At the r2SCAN level, SrMgIrO6 (P312) shows a formation energy of -1.63 eV per atom.

According to r2SCAN, LiCuF3 (Cc) has a formation energy of -2.35 eV per atom.

At the r2SCAN level, TiV2W (F-43m) shows a formation energy of 0.01 eV per atom.

At the r2SCAN+rVV10 level, CaY6Te8 (Fm-3m) shows a formation energy of -1.66 eV per atom.

At the r2SCAN level, Ag3Mg2RuO6 (C2/m) shows a formation energy of -1.35 eV per atom.

According to r2SCAN, Cs3AcSb2O8 (P-3m1) has a formation energy of -2.04 eV per atom.

At the r2SCAN level, fcc Sr shows a formation energy of 0.00 eV per atom.

According to r2SCAN+rVV10, Cs2Rb2CdP2 (R-3m) has a formation energy of -0.45 eV per atom.

At the r2SCAN level, NbRuRhZn (F-43m) shows a formation energy of -0.51 eV per atom.

At the r2SCAN level, Ca3(SO4)3·2H2O (C2) shows a formation energy of -2.04 eV per atom.

At the r2SCAN+rVV10 level, C26H36Al2Cl6N2 (P-1) shows a formation energy of -0.29 eV per atom.

According to r2SCAN+rVV10, CsDyTe4 (P4/nbm) has a formation energy of -1.13 eV per atom.

According to r2SCAN, LiBa2NpO6 (C2/m) has a formation energy of -2.94 eV per atom.

At the r2SCAN+rVV10 level, CsTlGa2Br8 (R-3) shows a formation energy of -1.20 eV per atom.

According to r2SCAN, Fe2Rh5Ga (Pbam) has a formation energy of -0.29 eV per atom.

According to r2SCAN+rVV10, Bi4VTe7 (P-3m1) has a formation energy of -0.31 eV per atom.

According to r2SCAN+rVV10, CuIn6Sb2 (P-62m) has a formation energy of 0.03 eV per atom.

At the r2SCAN level, MgInAl2 (P4mm) shows a formation energy of 0.05 eV per atom.

At the r2SCAN level, YSc5 (P-62m) shows a formation energy of 0.02 eV per atom.

At the r2SCAN+rVV10 level, NpCl6 (R-3) shows a formation energy of -1.64 eV per atom.

According to r2SCAN, LaY2RhPd2Sn3 (Amm2) has a formation energy of -0.98 eV per atom.

At the r2SCAN level, TiCu2Si2 (I4/mmm) shows a formation energy of -0.30 eV per atom.

According to r2SCAN, AgTaTeO6 (P-31c) has a formation energy of -1.64 eV per atom.

According to r2SCAN, SrPt3Ga4 (P4/mmm) has a formation energy of -0.79 eV per atom.

At the r2SCAN+rVV10 level, Rb2ZnGeCl6 (R-3) shows a formation energy of -1.65 eV per atom.

At the r2SCAN+U level, Rb2KMoO4 (C2) shows a formation energy of -1.94 eV per atom.

According to r2SCAN+rVV10, La4OsBr4 (C2/c) has a formation energy of -1.47 eV per atom.

At the r2SCAN level, Y2Rh3Ge (P6_3/mmc) shows a formation energy of -0.90 eV per atom.

According to r2SCAN, Y2Pd3Ge5 (Ibam) has a formation energy of -0.71 eV per atom.

At the r2SCAN+U level, CuOsF6 (P-1) shows a formation energy of -1.88 eV per atom.

At the r2SCAN level, MgAu12In3 (P4/mmm) shows a formation energy of -0.18 eV per atom.

According to r2SCAN, NaBeSb (P6_3/mmc) has a formation energy of -0.30 eV per atom.